DFT results

| crystal | symmetry | system | method | remark | energy of substitution [eV] |
|---|---|---|---|---|---|
| Ga3InP4 | R3m | phosphorus-site antimony (SbP) (site 2 of 4), sublattice concentration 1/16 | GGA-PBE | - | 0.89 |
| Ni2Co2Zr3Si5 | Pmm2 | cobalt-site iron (FeCo) (next to 6 Si and 2 Zr), sublattice concentration 1/4 | r²SCAN | - | 0.67 |
| Mg2AsH | P4/mmm | Te substituting for As, 1 in 8 | r²SCAN | doubtful: it includes the strain energy of another functional's geometry | 0.29 |
| ZrHfGe2O8 | I-4 | germanium-site gallium (GaGe) (site 2 of 2), sublattice concentration 1/4 | PW91 | doubtful: it includes the strain energy of another functional's geometry | 1.46 |
| ScBaO2I | C2/c | iodine-site tellurium (TeI), sublattice concentration 1/6 | GGA-PBEsol | - | 2.38 |
| PbTiO3 | Pmm2 | N substituting for O (site 1 of 3), under +0.75% of biaxial strain in the (100) plane, 1 in 18 | GGA-PBEsol | - | 4.96 |
| NiNb4Si | P4/mcc | nickel-site copper (CuNi), sublattice concentration 1/4 | RPBE | doubtful: it includes the strain energy of another functional's geometry | 0.87 |
| D019 Ir3W | P63/mmc | tungsten-site rhenium (ReW), sublattice concentration 1/6 | optB88-vdW | doubtful: it includes the strain energy of another functional's geometry | 0.89 |
| Sc2Ge2S5 | P-3m1 | scandium-site titanium (TiSc), sublattice concentration 1/8 | optB88-vdW | doubtful: it includes the strain energy of another functional's geometry | 1.97 |
| ZnCd2MgO4 | P3m1 | magnesium-site lithium (LiMg), sublattice concentration 1/4 | GGA-PBEsol | - | 3.25 |
| WTaSi4 | Cmmm | tantalum-site vanadium, sublattice concentration 1/6 | PET-OMAD-S (machine-learned potential) | - | -0.18 |
| LaSr3Si8 | R32 | silicon-site arsenic (AsSi) (site 1 of 2), sublattice concentration 1/16 | r²SCAN | - | -0.30 |